First-principles data

PBE+D3(BJ) gives ordered GaTe₀.₅Se₀.₅ (No. 160) (biaxially strained by +1% in the (0001) plane) an E(ε) − E(0) of 1.414 meV per atom and an avg. in-plane stress (+ = tension) of 0.856 GPa.
RPBE predicts that CdHg2Te3 (Imm2) has an atomic volume of 37.1 Å³ per atom.